r²SCAN+D4 run on KZn2BO3Br2 (R32), neutral B vacancy, 36-atom cell finished: cell spin magnetic moment = 3 Bohr magnetons, maximum atom-resolved spin moment = 0.785 Bohr magnetons
GGA-PBEsol run on RbAgC2 (P4/mmm) finished: G_VRH = 14.57 GPa, modulus of elasticity (Hill average) = 37.72 GPa, c11 = 26.13 GPa, c12 = 14.76 GPa, c13 = 1.41 GPa, c33 = 289.3 GPa
r²SCAN run on Cu5Pd3Sn3 (Cm, no. 8) finished: mean density of states in a window of roughly ±0.4 eV centred on E_F = 0.297 states/eV per atom
r²SCAN+D3(BJ) run on MgHg2O3 (P1) finished: harmonic average of the effective mass of holes over crystal directions = 1.613 m_e